Within HSE06 hybrid DFT, a F-on-C substitution in 4H-silicon carbide (P6_3mc) (on the quasi-cubic site of C, net spin 0 μB at charge +3 and 1 μB at charge +2, in a metastable form at charge +3) (remark: one charge is never the lowest (negative U); other motions may carry the capture; such barriers missed their lab check, and real ones can be far lower) is found to have a Marcus capture barrier (electron capture at charge +3) of 1.01 eV.

A Be-on-In substitution in indium phosphide (InP) (charge -1, no free-carrier scattering) was studied in PBEsol (partly with r2SCAN force constants) + T-matrix and Boltzmann transport (remark: the same calculation in r2SCAN missed its lab check on dopants that give free carriers; the defect's scattering is probably a little low), where its threshold defect concentration (lowering the lattice thermal conductivity at 300 K by 10%) equals 7e+18 cm⁻³ and its threshold defect concentration (lowering the lattice thermal conductivity at 300 K by 50%) equals 9.9e+19 cm⁻³.

interstitial F in amorphous In-Ga-Zn oxide (In:Ga:Zn = 1:1:2) (at a site where it rests at charge -1 as a fluoride ion, with F bonded to Zn at 2.01 Å, In at 2.16 Å, Fermi level at the conduction band minimum, against ½F2) was studied in DD-PBE0 (remark: a learned potential made the glass; not checked against measurements; one site in one model), where its formation energy (charge -1) equals -4.00 eV.

the product adduct in the gas-phase ligand-exchange reaction of Rh(CH2CHCH2)3 with AlH3 to give RhH(CH2CHCH2)2 and AlH2(CH2CHCH2) (singlet) was studied in ωB97M-V//ωB97X-D3(BJ) (remark: not checked against measurements), where its enthalpy at 298 K relative to the separated reactants equals -155.2 kJ/mol.

the aqueous cleavage of the Si-Si bond of SiH2(OH)-Si(SiH3)3 (a cluster model of silicon) by F⁻ (3 further explicit waters, etchant at 1 mol/L, associative path) was studied in ωB97M-V/C-PCM//B3LYP-D4 (remark: this method missed its lab check), where its Gibbs energy of the product complex relative to the separated reactants (25 °C) equals -54.5 kJ/mol.

Within HSE06 on r2SCAN geometries, a Zn atom (bonded to 5 O; 2.22 Å from the defect) at interstitial H (charge -1; as a hydroxyl; nearest metals Ga at 2.2 Å, Zn at 2.2 Å, Ga at 2.5 Å, Zn at 2.6 Å and In at 3.1 Å) in amorphous In-Ga-Zn-O (In:Ga:Zn = 4:2:3) (remark: such values missed their lab check; a learned potential made the glass; metals trap two of the electrons, and in HSE06 such forms are almost never as stable as charge +1; includes a lasting rearrangement of the glass) is found to have a quadrupole coupling C_Q of ⁶⁷Zn of 26.8 MHz.

Within optB88-vdW//rev-vdW-DF2, SiCl3 adspecies on the Si termination of C54 TiSi2(111) (remark: the same calculation in rev-vdW-DF2 missed its lab check) is found to have a formation energy (against HCl(g), SiH4(g) and H2(g)) of -3.35 eV.

Within B2GP-PLYP-D3(BJ)//ωB97X-D3(BJ), the gas-phase dissociative ionization e⁻ + n-C3F7I → CF3CF2CFI + F⁺ + 2 e⁻ (parent molecule: heptafluoro-1-iodopropane) (remark: this method's mean absolute error is over its lab check's limit) is found to have a thermochemical threshold energy at 0 K of 22.07 eV.